Computed values

SrCaHf2O4F4 (space group #6) was studied in GGA-PBE, where its energy of mixing from CaHfO2F2 and SrHfO2F2 in the R3m structure equals 2.111 meV/atom.